{"formula": "AgPt₂Ru₃", "sg": "Cm", "case": "(010) surface, 6.8 Å thick", "xc": "r²SCAN", "work function Φ [eV]": 4.62}